Calculated properties

Task: estimate the r2SCAN result for LiAlTe2O8 in C2/m.
Answer: formation energy from the elements -1.51 eV/atom

Task: estimate the LDA result for Sr2IrPtCN in F222.
Answer: formation energy from the elements -0.62 eV/atom

Q: What does LDA give for RhAsSe in P2_13?
A: The formation energy from the elements is -0.63 eV/atom.

Task: estimate the MACE-MPA-0 (machine-learned potential) result for TiCu5 in Cmmm.
Answer: cell volume per atom 12.9 A^3/atom